Q: What does DFT (PBEsol) give for a single Co adatom on Cu(111) with Ir in a quarter of its top layer (remark: the same calculation in r2SCAN+rVV10 missed its lab check on metal adatoms; the added element's arrangement is assumed)?
A: The adatom adsorption energy E_ads (gas-phase atom as zero, negative if bound) is -3.919 eV.